DFT results

We ran HSE06 hybrid DFT on substitutional C on the S sublattice next to an adjacent V_S in the same S sublayer of unsupported monolayer 2H-WS2 (remark: not checked against measurements) and found that its formation energy when neutral (from graphite and α-S) is 7.07 eV.
We ran harmonic transition-state theory on optB88-vdW//rev-vdW-DF2 on bond scission in adsorbed CH3NH2 yielding CH2NH2* + H* on the Ni/Si termination of NiSi(010) (Miller indices for b < a < c) (remark: the same calculation in rev-vdW-DF2 missed its lab check on barriers) and found that its lg(k_fwd/s⁻¹) at 200 °C is -1.7, its lg(k_fwd/s⁻¹) at 300 °C is 0.8, its lg(k_fwd/s⁻¹) at 400 °C is 2.5, its log10 of the reverse reaction rate per site in s⁻¹ at unit coverages and 300 °C is -2.4 and its base-10 logarithm of the reactive sticking coefficient at 300 °C is -4.4.
We ran r2SCAN+rVV10 on HfO2:Ga,P (9.38 and 9.38 cat%, respectively) in the monoclinic P21/c phase (zero stress, one Hf26Ga3P3O64 special quasirandom structure (SQS)) (remark: not checked against measurements) and found that its shortest lattice parameter of the pseudocubic cell is 5.063 Å, its middle pseudocubic lattice parameter is 5.167 Å and its longest pseudocubic axis is 5.333 Å.
We ran ωB97X-D3(BJ) on the gas-phase reaction Hf(CH3)2Cp2 + SiH3NHSiH3 → Hf(N(SiH3)2)(CH3)Cp2 + CH4 (second reactant: a molecular model of an imide bridge; surface modeled: silicon nitride) and found that its entropy of activation at 298 K and 1 bar (singlet pathway, from separated reactants) is -233.5 J/(mol K) and its ΔZPE‡ (singlet, relative to separated reactants) is 6.3 kJ/mol.
When cubic Ga2LiRu (No. 225) (r2SCAN-optimized geometry) is calculated with r2SCAN + Boltzmann transport with a constant relaxation time (remark: this method missed its lab check on Hall coefficients for a constant mean free path; the mean Hall coefficient's sign depends on the scattering that is assumed), the ordinary low-field Hall coefficient R_H at 295 K (negative for electrons) is 0.519 ×10⁻¹⁰ m³/C.
We ran CCSD(T)//ωB97X-D3(BJ) on the gas-phase DI channel e⁻ + AlFCl → 2e⁻ + AlF⁺ + Cl (remark: not checked against measurements) and found that its 0 K thermochemical threshold energy is 12.51 eV.
When the intermediate formed during Ga–N scission of the GaN model cluster Ga(OH)2(H2O)-NH2 by aqueous H3PO4 (3 further explicit waters, etchant at 1 mol/L, a path on which the metal first binds the new group; at this point: with the bond whole and a new group other than water on the metal) is calculated with B3LYP-D4/C-PCM, the r(Ga–N_leaving) is 1.985 Å.
We ran rev-vdW-DF2 on r2SCAN+rVV10 geometries on one Li atom on free-standing pristine monolayer 1H-WSe2 (remark: not checked against measurements) and found that its barrier to cross the sheet from its landing position is 3.02 eV.
We ran scalar-relativistic r2SCAN on the rubidium–niobium neutral-atom pair in isolation (zero of energy at infinitely separated atoms, lowest electronic state obtained) (remark: not checked against measurements) and found that its potential energy of interaction with the atoms 0.3 Å apart is 9465.4 eV, its potential energy of interaction with the atoms 0.35 Å apart is 6314.6 eV, its potential energy of interaction with the atoms 0.4 Å apart is 4431.7 eV, its potential energy of interaction with the atoms 0.45 Å apart is 3230.8 eV, its potential energy of interaction with the atoms 0.5 Å apart is 2311.8 eV and its potential energy of interaction with the atoms 0.6 Å apart is 1255.6 eV.
When substitutional hydrogen on the oxygen site in hafnon (HfO4Si) is calculated with HSE06 hybrid DFT (remark: the carriers may be the host's own; the host's gap may be too narrow; this method missed its lab check), the (+1/-1) charge transition level above the VBM is 5.57 eV and the (+1/-1) charge transition level below the CBM is 1.64 eV.
We ran rev-vdW-DF2 on the fragmentation of Rh(111)-bound SiHOC(CF3)(CHC(CF3)(O)) into SiH and hexafluoroacetylacetonate (hfac) adsorbates (hfac: hexafluoroacetylacetonate) (remark: not checked against measurements) and found that its reaction energy for separately adsorbed reactants and products is 0.27 eV.
When the gas-phase reaction SiMe4 → SiMe3 + Me is calculated with a collision-limit estimate on PBE0-D3(BJ) (remark: not checked against measurements), the log₁₀ of the upper-bound high-pressure-limit rate coefficient in s⁻¹ at 200 °C is -21.9, the log₁₀ of the upper-bound high-pressure-limit rate coefficient in s⁻¹ at 300 °C is -14.8 and the log₁₀ of the upper-bound high-pressure-limit rate coefficient in s⁻¹ at 400 °C is -9.8.
When interstitial Mg in ferroelectric LiTaO3 (R3c) is calculated with r2SCAN with HSE06 band edges (remark: a lower state may be missing; the guest may have taken a host atom's site), the zero-phonon transition energy for hole capture by the q = +1 defect is 5.00 eV, the Franck–Condon relaxation energy on hole trapping by the +1 charge state is 0.89 eV, the avg. phonon energy (h⁺ capture at q = +1) is 88 meV, the lower-bound estimate of the Huang–Rhys parameter S for hole trapping in charge state +1 is 10.2, the classical barrier for nonradiative hole capture in charge state +1 is 4.74 eV and the FWHM at 300 K of the luminescence from hole capture by a centre of charge +1 is 0.68 eV.
We ran r2SCAN-D4//ωB97X-D3(BJ) on the gas-phase dissociative ionization e⁻ + TiCp(NMe2) → TiCp + NMe2⁺ + 2 e⁻ (remark: not checked against measurements; a ground state's spin is unsure; the ion is taken intact, though it has a lower isomer) and found that its 0 K thermochemical threshold energy is 12.21 eV.
When an H atom (neighbours Zn at 1.68 Å (which has 3 O), Zn at 1.77 Å (3 O), In at 2.25 Å (4 O); nearest O at 2.73 and 2.90 Å) at an O vacancy holding one H (charge +1; as H on metal; the missing O was bonded to 1 In, 1 Ga and 2 Zn; nearest metals Zn at 2.0 Å, Zn at 2.0 Å, In at 2.2 Å, Ga at 2.5 Å and Zn at 3.4 Å) in a-In–Ga–Zn–O with cation ratio In:Ga:Zn = 1:1:2 is calculated with HSE06 on r2SCAN geometries (remark: such values missed their lab check, which had only other elements; a learned potential made the glass), the ²H quadrupole coupling constant C_Q is -0.042 MHz and the asymmetry parameter η of the electric field gradient tensor is 0.52.
When a surface Hf atom (bonded to 6 O, and to O of the adsorbate; 1.6 Å below the adsorbate-free surface's top heavy atom) beside the adsorbed product of the step O-SiMe2(NMe2)* + H2O → O-SiMe2(OH)* + HNMe2 (earlier: SiMe2(NMe2)2 binds at O-H and loses NMe2 as HNMe2) on hydroxylated m-HfO2(-111) slab with 2.3 singly coordinated and 2.3 bridge-bonded OH groups per nm² of surface (surface coverage 0.76 nm⁻²) is calculated with r2SCAN ΔSCF on r2SCAN+rVV10 geometries (remark: its lab check passed, but had no case like this; its calibration, in a metal, may not carry over; the product may have lower forms; less sure for a transition metal in a compound), the Hf 4f7/2 XPS binding energy referred to the vacuum level of the surface before adsorption and calibrated to a single measured peak is 21.58 eV.
When (tert-butyl)phosphine adsorbed on a-Si3N4 with 4.3 NH2/nm² and 4.3 NH/nm² (in-plane cell area 1.16 nm²) is calculated with transition-state theory on r2SCAN+rVV10 (remark: not checked against measurements; one patch of a glass that a learned potential made; the slab has a lower form), the Arrhenius E_a for molecular desorption at 250 °C is 0.42 eV, the log₁₀ of the Arrhenius prefactor for desorption of the intact molecule, in s⁻¹, at 250 °C is 16.2, the decadic logarithm of the molecular desorption rate constant in s⁻¹ at 150 °C is 11.2, the decadic logarithm of the molecular desorption rate constant in s⁻¹ at 250 °C is 12.2 and the decadic logarithm of the molecular desorption rate constant in s⁻¹ at 350 °C is 12.8.
We ran ωB97M-V//ωB97X-D3(BJ) on the gas-phase protolysis RhCp(CO)2 + HCOOH → Rh(HCOO)(CO)2 + CpH (remark: this method missed its lab check on activation energies; part of the path wasn't followed, so the barrier may be higher) and found that its activation enthalpy ΔH‡ at 298 K for the singlet pathway from isolated reactants is 94.8 kJ/mol.
We ran ωB97M-V//r2SCAN+rVV10 on the reaction [C2H3O2]* + HfCp(NMe2)3 → NMe2* + [C2H3O2]Hf(C5H5)(NMe2)2 (HfCp(NMe2)3 = (cyclopentadienyl)tris(dimethylamido)hafnium) at a full inhibitor layer of acetic acid (bound by AcOH + OH* → C2H3O2* + H2O; 3.4 per nm²), less one molecule per cell, on amorphous SiO2 with 4.1×10¹⁴ OH/cm² (in-plane cell area 1.45 nm²) (remark: not checked against measurements; an unconfirmed saddle; one patch of a glass that a learned potential made; the slab has a lower form) and found that its apparent activation energy relative to the separated reactants is 0.02 eV and its surface reaction barrier starting from the adsorbed state is 1.04 eV.
We ran ωB97M-V//ωB97X-D3(BJ) on the gas-phase ion-pair formation e⁻ + GaH(OMe) → GaH⁺ + OCH3⁻ + e⁻ (remark: not checked against measurements) and found that its 0 K thermochemical threshold energy is 9.20 eV.
When pseudomorphic W/Pd(100) is calculated with r2SCAN+rVV10 (remark: this method missed its lab check on wetting; the slab's magnetism may be an artefact), the energy per atom to add ML 1, referenced to strain-free bulk metal (negative if wetting) is 1.19 eV, the formation energy per atom of monolayer 2 relative to the unstrained bulk metal is 0.04 eV, the formation energy per atom of monolayer 3 relative to the unstrained bulk metal is 0.52 eV, the change in surface energy on adding the first monolayer, relative to the bulk metal is 2.52 J m-2, the energy released per atom on forming the first monolayer from free gas-phase atoms (positive if exothermic) is 7.16 eV and the energy per film atom to move the first monolayer from on top of the substrate to just below its top layer is -1.44 eV.
When an F atom (in ClF, which has no bond to the surface; bonded to Cl) of reacted ClF3 (split into ClF (with no bond to the surface) and 2 × F (on Si)) on hydrogen-passivated Si(111) surface with one H per outermost Si atom (surface coverage 0.87 nm⁻²) is calculated with r2SCAN on r2SCAN+rVV10 geometries (remark: other products may be lower; less sure, as electrons probably drifted into a level that the hole pulls down; a charge-transfer final state, so the main line may lie higher), the Bader atomic charge q(F) in the core-hole final state, hole charge counted is 0.07 e and the increase in the adsorbate's Bader electron population with the core hole (an overestimate of the charge transfer) is 0.70.
We ran r2SCAN on r2SCAN+rVV10 geometries on As-substituted 2H-WS2 (P63/mmc, 6.25% of the S sublattice, 2.3×10²¹ dopants/cm³) (bulk layered material, ordered neutral dopants, lattice constants fixed at pristine r2SCAN+rVV10 values, SOC neglected) (remark: not checked against measurements) and found that its E_VBM − E_F of the pure host at equal hole concentration with a homogeneous compensating background charge is 0.725 eV.
We ran HSE06 hybrid DFT on a zinc interstitial in tetragonal O3PbTi (remark: a lower state may be missing; a further charge may be stable; this method missed its lab check) and found that its most positive stable charge is 2 e and its lowest thermodynamically stable charge state is 0.00 e.